orthorhombic BaInGaO₄ (Imma, No. 74) / r2SCAN / volume 14.7 Å³ per atom
YCo2Si2 (I4/mmm) / PET-OMat-S (machine-learned potential) / volume 14.6 Å³ per atom